Calculated properties

Calculations on one H2O molecule in non-crystalline Y₂Si₂O₇ (at one cell's bottleneck, in a ring of 3 Y, 3 Si and 6 O atoms, centred 1.95 Å from the nearest atom of the undisturbed glass, closest contact H to O 1.47 Å, at the transition state) with r2SCAN+rVV10 (remark: a learned potential made the glass; for the intact gas, which may also react with the glass; a lower path may be missing) yield a Bader charge of the molecule of -0.06 e, a longest bond length in the molecule of 1.002 Å, a largest displacement of an atom of the glass of 0.40 Å and a strain energy of the glass of 1.12 eV.

Calculations on one Cl2 molecule in amorphous SiO₂ structure of typical density obtained via bond-switching moves (at rest in the deepest energy well of a single cell, centered 3.1 Å from the closest atom of the undisturbed matrix, with a closest contact of 3.15 Å between Cl and O) with r2SCAN+rVV10 (remark: the glass is a bond-switching model) yield a Bader charge of the molecule of 0.01 e, a bond length in the molecule of 1.978 Å, a largest displacement of an atom of the glass of 0.05 Å and a strain energy of the glass of 0.02 eV.

With r2SCAN+rVV10, we obtain for one triplet O2 molecule in non-crystalline Al₃O₃N (at one cell's bottleneck, in a ring of 5 Al and 5 O atoms, centred 1.22 Å from the nearest atom of the undisturbed glass, closest contact O to O 1.98 Å, at the transition state) (remark: a learned potential made the glass; bonds of the glass change; the search can miss sites where the gas takes an electron or reacts; for the intact gas, which may also react with the glass; the gas is partly an ion, which semilocal DFT favours; some of the gas's spin passes to the glass; a lower path may be missing) a Bader charge of the molecule of -0.75 e, a share of the free molecule's spin that stays on it of 0.65, a bond length in the molecule of 1.323 Å, a largest displacement of an atom of the glass of 1.01 Å and a strain energy of the glass of 3.07 eV.

With r2SCAN+rVV10, we obtain for one N2 molecule in non-crystalline GeSe (at one cell's bottleneck, in a ring of 11 Ge and 5 Se atoms, centred 1.8 Å from the nearest atom of the undisturbed glass, closest contact N to Se 2.88 Å, at the transition state) (remark: a learned potential made the glass; the top is approximate, as no saddle converged) a Bader charge of the molecule of -0.10 e, a bond length in the molecule of 1.115 Å, a largest displacement of an atom of the glass of 1.38 Å and a strain energy of the glass of 1.02 eV.

With r2SCAN+rVV10, we obtain for one N2 molecule in amorphous MgAl2O4 (at one cell's bottleneck, centred 1.59 Å from the nearest atom of the undisturbed glass, closest contact N to Mg 2.17 Å, at the transition state) (remark: a learned potential made the glass; bonds of the glass change; what the saddle joins is unconfirmed; a lower path may be missing; the top is approximate, as no saddle converged) a Bader charge of the molecule of -0.19 e, a bond length in the molecule of 1.115 Å, a largest displacement of an atom of the glass of 1.12 Å and a strain energy of the glass of 2.79 eV.

With r2SCAN+rVV10, we obtain for one N2 molecule in non-crystalline MgSiO₃ (at one cell's bottleneck, in a ring of 3 Mg, 3 Si and 6 O atoms, centred 1.32 Å from the nearest atom of the undisturbed glass, closest contact N to Mg 2.33 Å, at the transition state) (remark: a learned potential made the glass; bonds of the glass change; a lower path may be missing; the top is approximate, as no saddle converged) a Bader charge of the molecule of -0.10 e, a bond length in the molecule of 1.116 Å, a largest displacement of an atom of the glass of 1.24 Å and a strain energy of the glass of 2.37 eV.

With r2SCAN+rVV10, we obtain for one N2 molecule in non-crystalline Zr₂Al₂O₇ (at rest in the deepest energy well of a single cell, centered 1.81 Å from the closest atom of the undisturbed matrix, with a closest contact of 2.40 Å between N and O) (remark: a learned potential made the glass; bonds of the glass change; for the intact gas, which may also react with the glass) a Bader charge of the molecule of -0.14 e, a bond length in the molecule of 1.116 Å, a largest displacement of an atom of the glass of 0.94 Å and a strain energy of the glass of 0.62 eV.

With r2SCAN+rVV10, we obtain for one H2O molecule in non-crystalline Nb₂O₅ (at rest in the deepest energy well of a single cell, centered 2.37 Å from the closest atom of the undisturbed matrix, with a closest contact of 1.82 Å between H and O) (remark: a learned potential made the glass; for the intact gas, which may also react with the glass) a Bader charge of the molecule of 0.06 e, a longest bond length in the molecule of 0.987 Å, a largest displacement of an atom of the glass of 0.18 Å and a strain energy of the glass of 0.49 eV.

With r2SCAN+rVV10, we obtain for one N2 molecule in non-crystalline Ga₂O₃ (at rest in the deepest energy well of a single cell, centered 2.36 Å from the closest atom of the undisturbed matrix, with a closest contact of 2.37 Å between N and O) (remark: a learned potential made the glass) a Bader charge of the molecule of -0.10 e, a bond length in the molecule of 1.113 Å, a largest displacement of an atom of the glass of 0.43 Å and a strain energy of the glass of 0.34 eV.

Calculations on one triplet O2 molecule in non-crystalline HfO₂ (at one cell's bottleneck, in a ring of 4 Hf and 4 O atoms, centred 1.73 Å from the nearest atom of the undisturbed glass, closest contact O to O 2.17 Å, at the transition state) with r2SCAN+rVV10 (remark: a learned potential made the glass; bonds of the glass change; the search can miss sites where the gas takes an electron or reacts; for the intact gas, which may also react with the glass; the gas is partly an ion, which semilocal DFT favours; some of the gas's spin passes to the glass; a lower path may be missing; the top is approximate, as no saddle converged) yield a Bader charge of the molecule of -0.54 e, a share of the free molecule's spin that stays on it of 0.69, a bond length in the molecule of 1.312 Å, a largest displacement of an atom of the glass of 0.98 Å, a strain energy of the glass of 1.41 eV and a strain energy that stays once the gas is removed of 0.24 eV.

With r2SCAN+rVV10, we obtain for one NO molecule in organosilicate glass (SiCOH) with one methyl group to each Si (modelled as Si22C22O33H66) (at one cell's bottleneck, centred 1.68 Å from the nearest atom of the undisturbed glass, closest contact O to H 2.50 Å, at the transition state) (remark: the glass is a bond-switching model; the search can miss sites where the gas takes an electron or reacts; what the saddle joins is unconfirmed; one of the path's saddles is unconfirmed, so the barrier may be too low; a lower path may be missing; the top is approximate, as no saddle converged) a Bader charge of the molecule of -0.03 e, a share of the free molecule's spin that stays on it of 0.97, a bond length in the molecule of 1.164 Å, a largest displacement of an atom of the glass of 1.23 Å and a strain energy of the glass of 0.19 eV.

With r2SCAN+rVV10, we obtain for one NO molecule in non-crystalline TiSi₂O₆ (at rest in the deepest energy well of a single cell, centered 2.93 Å from the closest atom of the undisturbed matrix, with a closest contact of 2.46 Å between N and Ti) (remark: a learned potential made the glass; the search can miss sites where the gas takes an electron or reacts) a Bader charge of the molecule of 0.01 e, a share of the free molecule's spin that stays on it of 0.94, a bond length in the molecule of 1.160 Å, a largest displacement of an atom of the glass of 0.07 Å and a strain energy of the glass of 0.03 eV.

With r2SCAN+rVV10, we obtain for one triplet O2 molecule in non-crystalline La₂Si₂O₇ (transition-state geometry, bottleneck of one simulation cell, centered 1.75 Å from the nearest atom of the unperturbed host, shortest guest–host contact 2.45 Å (O···O)) (remark: a learned potential made the glass; bonds of the glass change; the search can miss sites where the gas takes an electron or reacts; the barrier is only a lower bound for its path; a lower path may be missing) a Bader charge of the molecule of -0.20 e, a share of the free molecule's spin that stays on it of 0.91, a bond length in the molecule of 1.244 Å, a largest displacement of an atom of the glass of 1.04 Å and a strain energy of the glass of 1.07 eV.